Computed values

compound; space group; functional; result
Al6Ag5InTi4; Fmmm, no. 69; r²SCAN; "crystallographic density D_x 6.313 g/cm3; mean nearest-neighbor separation 2.789 Å; a-axis lattice constant 8.177 Å; unit-cell parameter b 8.307 Å; lattice constant c 15.61 Å; mean interatomic distance between silver and its 12 nearest neighbouring atoms 2.869 Å"
YBaF5; Immm, no. 71; HSE; "crystallographic density D_x 3.505 g/cm3; mean nearest-neighbor separation 2.214 Å; mean interatomic distance between barium and its 6 nearest neighbouring atoms 2.625 Å"
ZrNbMo2Cr4C4; I4mm; r²SCAN; "crystallographic density D_x 7.603 g/cm3; mean nearest-neighbor separation 2.009 Å; a-axis lattice constant 4.413 Å; lattice constant c 14.18 Å; mean interatomic distance between niobium and its 5 nearest neighbouring atoms 2.197 Å; mean interatomic distance between zirconium and its 5 nearest neighbouring atoms 2.212 Å"
ordered Ca2Au3InAl0.5Ga3.5; I-42m, no. 121; r²SCAN; "crystallographic density D_x 8.356 g/cm3; mean nearest-neighbor separation 2.715 Å; a-axis lattice constant 6.074 Å; lattice constant c 22.48 Å; mean interatomic distance between gallium and its 4 nearest neighbouring atoms 2.637 Å; mean interatomic distance between aluminum and its 4 nearest neighbouring atoms 2.573 Å"
AuCuAg4N2Te8; P-4, no. 81; r²SCAN; "crystallographic density D_x 6.901 g/cm3; mean nearest-neighbor separation 2.423 Å; a-axis lattice constant 6.313 Å; lattice constant c 10.51 Å; mean interatomic distance between copper and its 4 nearest neighbouring atoms 2.527 Å; mean interatomic distance between gold and its 4 nearest neighbouring atoms 2.682 Å"
ordered Al0.625In0.25Ga0.125Sb0.5As0.5; P1, no. 1; HSE; "crystallographic density D_x 4.526 g/cm3; mean nearest-neighbor separation 2.540 Å; a-axis lattice constant 8.533 Å; unit-cell parameter b 8.534 Å; lattice constant c 8.633 Å; mean interatomic distance between gallium and its 4 nearest neighbouring atoms 2.603 Å"
Pt3PdLa4Si4; C2, no. 5; r²SCAN; "crystallographic density D_x 8.451 g/cm3; mean nearest-neighbor separation 2.694 Å; a-axis lattice constant 6.046 Å; unit-cell parameter b 14.63 Å; lattice constant c 6.042 Å; interaxial angle β in the conventional cell 90.44 °"
Pb3GeSe6; Pm; rev-vdW-DF2; "crystallographic density D_x 7.051 g/cm3; mean nearest-neighbor separation 2.681 Å; a-axis lattice constant 7.666 Å; unit-cell parameter b 4.210 Å; lattice constant c 9.227 Å; interaxial angle β in the conventional cell 112.5 °"
Al4Sc3YO12; Pm, no. 6; HSE; "crystallographic density D_x 4.582 g/cm3; mean nearest-neighbor separation 1.933 Å; a-axis lattice constant 4.984 Å; unit-cell parameter b 7.251 Å; lattice constant c 5.251 Å; interaxial angle β in the conventional cell 90.27 °"
La4SiP2Se; P-1, no. 2; GGA-PBEsol; "crystallographic density D_x 5.478 g/cm3; mean nearest-neighbor separation 2.992 Å; a-axis lattice constant 8.498 Å; unit-cell parameter b 8.532 Å; lattice constant c 8.533 Å; mean interatomic distance between silicon and its 6 nearest neighbouring atoms 3.018 Å"
ordered FeSc2Si0.5Ge1.5; Cm, no. 8; r²SCAN; "crystallographic density D_x 5.162 g/cm3; mean nearest-neighbor separation 2.552 Å; a-axis lattice constant 6.655 Å; unit-cell parameter b 8.215 Å; lattice constant c 6.652 Å; interaxial angle β in the conventional cell 108.0 °"
NiAg7Au4In4; P-43m; r²SCAN; "crystallographic density D_x 11.91 g/cm3; mean nearest-neighbor separation 2.798 Å; a-axis lattice constant 6.599 Å; mean interatomic distance between nickel and its 8 nearest neighbouring atoms 2.744 Å; mean interatomic distance between silver and its 8 nearest neighbouring atoms 2.875 Å"
BeCd4MgS3Te3; Cm, no. 8; r²SCAN; "crystallographic density D_x 4.870 g/cm3; mean nearest-neighbor separation 2.487 Å; a-axis lattice constant 15.99 Å; unit-cell parameter b 4.279 Å; lattice constant c 9.933 Å; interaxial angle β in the conventional cell 105.0 °"
AlSiO3; P-31m, no. 162; HSE; "crystallographic density D_x 3.192 g/cm3; mean nearest-neighbor separation 1.706 Å; a-axis lattice constant 4.709 Å; lattice constant c 5.583 Å; mean interatomic distance between silicon and its 3 nearest neighbouring atoms 1.659 Å"
Ta2Tl3RbS2Br10; Pmm2, no. 25; r²SCAN; "crystallographic density D_x 5.654 g/cm3; mean nearest-neighbor separation 2.742 Å; a-axis lattice constant 7.263 Å; unit-cell parameter b 7.270 Å; lattice constant c 10.70 Å; mean interatomic distance between thallium and its 12 nearest neighbouring atoms 3.681 Å"
LaCu2Au; Cmcm; r²SCAN; "crystallographic density D_x 9.499 g/cm3; mean nearest-neighbor separation 2.725 Å; a-axis lattice constant 6.411 Å; unit-cell parameter b 11.55 Å; lattice constant c 4.371 Å; mean interatomic distance between gold and its 12 nearest neighbouring atoms 3.054 Å"
Mg3TiCo2Rh2; P-4m2; r²SCAN; "crystallographic density D_x 6.651 g/cm3; mean nearest-neighbor separation 2.604 Å; mean interatomic distance between rhodium and its 14 nearest neighbouring atoms 2.796 Å; mean interatomic distance between cobalt and its 14 nearest neighbouring atoms 2.796 Å"
ZrIn2Br6; R-3, no. 148; r2SCAN+rVV10; "crystallographic density D_x 4.632 g/cm3; mean nearest-neighbor separation 2.777 Å; a-axis lattice constant 7.495 Å; lattice constant c 17.69 Å; mean interatomic distance between indium and its 9 nearest neighbouring atoms 3.565 Å"
Al3Co4Si; R3, no. 146; r²SCAN; "crystallographic density D_x 6.263 g/cm3; mean nearest-neighbor separation 2.313 Å; mean interatomic distance between silicon and its 13 nearest neighbouring atoms 2.581 Å; mean interatomic distance between aluminum and its 13 nearest neighbouring atoms 2.590 Å"
BiCdRbBrCl5; P1, no. 1; HSE; "crystallographic density D_x 3.489 g/cm3; mean nearest-neighbor separation 2.754 Å; a-axis lattice constant 7.009 Å; unit-cell parameter b 7.093 Å; lattice constant c 7.315 Å; mean interatomic distance between bromine and its 2 nearest neighbouring atoms 2.823 Å"
UKCsBr6; F-43m, no. 216; GGA-PBEsol; "crystallographic density D_x 4.580 g/cm3; mean nearest-neighbor separation 2.991 Å; a-axis lattice constant 10.89 Å; mean interatomic distance between cesium and its 12 nearest neighbouring atoms 3.849 Å; mean interatomic distance between potassium and its 12 nearest neighbouring atoms 3.849 Å"
Ti2Mg2BaO7; Cmm2, no. 35; HSE; "crystallographic density D_x 4.703 g/cm3; mean nearest-neighbor separation 1.979 Å; a-axis lattice constant 5.820 Å; unit-cell parameter b 16.39 Å; lattice constant c 5.829 Å; average Ba nearest-neighbor distance 2.743 Å"
ordered InGa3As0.5P0.5Bi3; Imm2, no. 44; r²SCAN; "crystallographic density D_x 6.800 g/cm3; mean nearest-neighbor separation 2.603 Å; a-axis lattice constant 8.829 Å; unit-cell parameter b 8.845 Å; lattice constant c 12.56 Å; mean interatomic distance between arsenic and its 4 nearest neighbouring atoms 2.600 Å"
Cr8C7P; C2; r²SCAN; "crystallographic density D_x 6.460 g/cm3; mean nearest-neighbor separation 1.995 Å; a-axis lattice constant 7.490 Å; unit-cell parameter b 7.203 Å; lattice constant c 5.418 Å; interaxial angle β in the conventional cell 111.0 °"